Calculated properties

| compound | symmetry | case | method | maximum change in position of a host atom [Å] |
|---|---|---|---|---|
| Zr7TaC4N4 | Pm | neutral O interstitial, 32-atom cell | DFT-r2SCAN | 0.292 |
| Mg14InBi | P-6m2 | neutral interstitial In, calculated in a cell of 48 atoms | DFT-r2SCAN | 1.232 |
| CaCr2Se4 | P2/m | neutral H interstitial, 28-atom cell | DFT-r2SCAN | 0.152 |
| Zr8Bi | I4/mmm | neutral interstitial Bi, calculated in a cell of 27 atoms | DFT-r2SCAN | 1.303 |
| Sr2Zn3Al4Si | P-4m2 | neutral interstitial Zn, calculated in a cell of 30 atoms | DFT-r2SCAN | 0.435 |
| In2AlPAs2 | P1 | neutral interstitial As, calculated in a cell of 24 atoms | DFT-PBEsol | 1.263 |
| YPtZnAl2 | I4mm | neutral H interstitial, calculated in a cell of 25 atoms | DFT-r2SCAN | 0.206 |
| Sr2PdNi3As4 | P-4m2 | neutral As interstitial, 30-atom cell | DFT-r2SCAN | 1.515 |
| TiBr2 | C2/m | neutral Ti interstitial, 36-atom cell | r2SCAN+D3(BJ) | 0.155 |
| ScHfCu | I4mm | neutral interstitial Hf, calculated in a cell of 27 atoms | DFT-r2SCAN | 3.277 |
| GeSiCSn | I212121 | neutral Ge on the Sn site, calculated in a cell of 32 atoms | DFT-HSE06 | 0.148 |
| Cs2AgCl3 | Pnma | neutral H interstitial, calculated in a cell of 48 atoms | DFT-HSE06 | 0.389 |
| La2PtAl3 | R-3m | neutral N interstitial, calculated in a cell of 24 atoms | DFT-r2SCAN | 0.230 |
| Cd2HgO3 | Cm | neutral Cd interstitial, 30-atom cell | DFT-r2SCAN | 1.778 |
| cubic spinel CdIn2O4 | - | neutral Ti interstitial, calculated in a cell of 28 atoms | DFT-PBEsol | 3.031 |
| In7P6Sb | R3m | neutral interstitial Sb, calculated in a cell of 42 atoms | DFT-r2SCAN | 0.842 |